Nb2Mo3 (P4/mmm)
functional: DFT (PBEsol)
mean density of states in a window of roughly ±0.2 eV centred on E$_{F}$: 0.604 states/eV per atom
Voigt–Reuss–Hill shear modulus: 100.2 GPa
Young's modulus (Voigt–Reuss–Hill average): 264.2 GPa
C$_{11}$: 431.0 GPa
C$_{12}$: 141.7 GPa
C$_{13}$: 151.6 GPa

Zr$_{2}$Mo$_{2}$C$_{3}$ (R3m)
functional: PET-OMAD-S (machine-learned potential)
C$_{11}$: 364.8 GPa
C$_{12}$: 124.9 GPa
C$_{13}$: 158.5 GPa
C$_{33}$: 350.7 GPa
C$_{44}$: -5.08 GPa

Ti13Nb3 (Amm2), Ta substituting for Ti (site 1 of 7), 1 in 26
functional: vdW-DF2
remark: doubtful: it includes the strain energy of another functional's geometry
substitution energy E$_{sub}$: 0.1 eV

WPt9In2 (P4/mmm), Zn substituting for Pt (site 1 of 4), 11.1% Zn
functional: DFT (PBEsol)
mean density of states in a window of roughly ±0.4 eV centred on E$_{F}$: 0.655 states/eV per atom

B2 IrAl, Sb incorporated on the Ir sublattice, substituted fraction x = 1/16
functional: r²SCAN+rVV10
mean density of states in a window of roughly ±0.4 eV centred on E$_{F}$: 0.330 states/eV per atom

Au$_{4}$Cu$_{3}$ (I4/mmm), (100) slab, 5.8 Å thin film
functional: DFT (r2SCAN)
work function Φ: 4.7 eV

Nb$_{2}$TaW$_{6}$ (C2/m)
functional: hybrid DFT (HSE06)
remark: doubtful: it includes the strain energy of another functional's geometry
E$_{form}$: -0.1 eV per atom

Ba$_{3}$Pt$_{4}$Sn$_{4}$ (I$\bar{4}$2m), La incorporated on the Ba sublattice, substituted fraction x = 1/9
functional: vdW-DF
remark: doubtful: it includes the strain energy of another functional's geometry
substitution energy E$_{sub}$: 0.1 eV